orthorhombic SrFeRhAs2 (F222), ordered F222 structure; r²SCAN; near-Fermi-level density of states (DOS, window half-width ≈ 0.4 eV): 0.443 states/eV per atom; energy difference ΔE with respect to the I-4m2 ordered configuration: -27.75 meV/atom
TiIrCuIn (F-43m); PBEsol; cell volume per atom: 15.3 A^3/atom
rhombohedral Au2PSe (R-3m); PBEsol; cell volume per atom: 18.2 A^3/atom
Mg2Pd6B (Fm-3m); PBEsol; near-Fermi-level density of states (DOS, window half-width ≈ 0.2 eV): 0.389 states/eV per atom
cubic Ba2CoUO6 (Fm-3m); r²SCAN; cell volume per atom: 14.5 A^3/atom
Zr6PdSe2 (P-62m); PET-OMat-S (machine-learned potential); cell volume per atom: 20.3 A^3/atom
tetragonal Co3NiCu2 (P4mm); r²SCAN; formation energy: 0.05 eV atom⁻¹
trigonal TcCl6 (P-31m); rev-vdW-DF2; net magnetic moment μ: 0.14 μ_B/atom
monoclinic Ba2Cu2Cd2O5 (C2/m); r2SCAN+D3(BJ)-ATM; m_e*: 0.56 m₀
cubic ScLi4Sn (F-43m); r²SCAN; formation energy: -0.13 eV atom⁻¹
monoclinic In3Ga2As2Sb3 (Cm); HSE06; calculated E_gap: 0.18 eV
rhombohedral Ta3WB3 (R3m), +1.5% strain applied along the [0001] axis; MS1; near-Fermi-level density of states (DOS, window half-width ≈ 0.2 eV): 0.415 states/eV per atom
SnGe2SeTe2 (P-3m1), +3% biaxial strain in the (11-20) plane; r²SCAN (remark: doubtful); strain energy: 15.12 meV/atom
monoclinic SnGe12C3 (Pm); vdW-DF-cx (remark: doubtful: it includes the strain energy of another functional's geometry); formation energy: 0.44 eV atom⁻¹
WAl2 (P6422); HSE06; near-Fermi-level density of states (DOS, window half-width ≈ 0.2 eV): 0.544 states/eV per atom
tetragonal Ti2Zr2O (P4/mmm); BEEF-vdW; C33: 211.2 GPa; C44: 69.07 GPa; Hill-averaged Poisson ratio: 0.295; polycrystalline longitudinal elastic wave velocity v_l: 6.185 km s⁻¹; polycrystalline transverse sound velocity: 3.336 km s⁻¹; Debye temperature from elastic constants: 432.5 K
tetragonal SiGeO4 (I-4), shear strain of +3.6% between the [100] and [001] directions; LMBJ (remark: doubtful); hole effective mass (harmonic mean over directions): 7.569 m₀
monoclinic SrTi3O7 (P21/m); r2SCANh; calculated E_gap: 3.71 eV
triclinic CdGe2O5 (P-1); r2SCAN+rVV10 (remark: doubtful: it includes the strain energy of another functional's geometry); formation energy: -1.77 eV atom⁻¹
Ti6CoPt (I4/mmm), -1% biaxial strain in the (001) plane; HSE06; strain energy: 1.847 meV/atom; avg. in-plane stress (+ = tension): -1.626 GPa
β-TaNO; PBEsol; m_e*: 0.79 m₀
tetragonal Mn2Ta2CSi2 (I4/mmm); HSEsol (remark: doubtful); C44: 83.05 GPa; Hill-averaged Poisson ratio: 0.252; polycrystalline longitudinal elastic wave velocity v_l: 6.333 km s⁻¹; polycrystalline transverse sound velocity: 3.648 km s⁻¹; Debye temperature from elastic constants: 518.9 K
V2TeSe6 (P-31m), on the lattice of Sn2TeSe6; LDA; near-Fermi-level density of states (DOS, window half-width ≈ 0.2 eV): 1.154 states/eV per atom; spin polarisation in the vicinity of the Fermi level: 92.39 %; maximum local spin moment: 1.235 μB
orthorhombic Ti3HfMn4 (Fmmm); PBEsol; calculated E_gap: 0.00 eV
CuBiO2 (P63/mmc); PBEsol; cell volume per atom: 17.1 A^3/atom
monoclinic Zr2Ti2S7Se (Cm); MACE-MPA-0 (machine-learned potential); cell volume per atom: 22.5 A^3/atom
tetragonal W2B (I4/mcm); r2SCAN-L; near-Fermi-level density of states (DOS, window half-width ≈ 0.2 eV): 0.565 states/eV per atom
stannite-type Cu2HgSnSe4, (001) biaxial strain, ε = -1.2%; CAM-B3LYP; calculated minimum direct band gap: 2.656 eV [experiment: unstrained Cu2HgSnSe4 (stannite, I-42m): band gap 0.17 eV (300 K, direct)]
monoclinic Bi2Te3O10 (C2/c), (001) biaxial strain, ε = -1.5%; PBEsol; m_e*: 2.57 m₀
CaHgAs (P63/mmc); vdW-DF2; near-Fermi-level density of states (DOS, window half-width ≈ 0.2 eV): 0.470 states/eV per atom
MnF3 (C2/c), spins up-down-up-down; WC; net magnetic moment μ: 0.00 μ_B/atom
CaGeAs2O8 (C2/m); r²SCAN (remark: doubtful); hole effective mass (harmonic mean over directions): 1.943 m₀